Computed values

amorphous HfO2 with 6.7 OH groups/nm², Hf atom (in C7H12HfNO; bonded to N, O and 5 C, and to 2 O of the surface) of the adsorbed product of the step O-Hf(C5H5)(NMe2)2* + H2O → O-Hf(C5H5)(NMe2)(OH)* + HNMe2 (earlier: HfCp(NMe2)3 binds at O-H and loses NMe2 as HNMe2), coverage = 0.84/nm2; HSE06 ΔSCF on r2SCAN+rVV10 geometries (remark: its lab check passed, but had no case like this; one small patch, and a learned potential made the glass; the product may have lower forms; less sure for a transition metal in a compound); hafnium 4f7/2 core-electron binding energy shift (ΔCEBE) from the same level in the substrate -0.13 eV